Computed values

Zn4S3Se in I4/mmm | mBEEF | average volume per atom 17.1 Å³/atom
LiAgO in No. 65 | HISS (remark: doubtful: the cell and its end members may not have kept one structure) | ΔE_mix vs. P42/mnm Li2O and P42/mnm Ag2O -22.02 meV per atom